Calculated properties

We ran DFT (r2SCAN) on a pair of substitutional titanium atoms on the Cu sublattice of Cu (Fm-3m) (cell with 108 lattice sites, actual separation 3.56 Å, nominal site separation 3.57 Å, 4 mutual host neighbours) (remark: this method missed its lab check on indium's pairs in Cu and Ag; the interaction reaches far, so further shells and periodic images may matter) and found that its Eb (positive if bound) is 0.077 eV.